Calculated properties

[PBEsol] ruthenium (space group P6_3/mmc), ordered alloy with iridium at a site fraction x = 1/16 on the ruthenium sublattice, Ru15Ir (P-6m2), uncharged cell, stretched in the [0001] direction with all other strains free to relax: true stress at 1% tensile strain = 6.00 GPa, true stress at 2.5% tensile strain = 14.4 GPa, true stress at 5% tensile strain = 27.2 GPa, true stress at 7.5% tensile strain = 37.9 GPa, true stress at 10% tensile strain = 46.0 GPa, true stress at 10.3% tensile strain = 45.7 GPa